| Compound | Symmetry | Method | Electronic density of states near the Fermi level (within about 0.4 eV) [states/eV per atom] |
|---|---|---|---|
| VMoRu6 | #38 | HISS | 0.905 |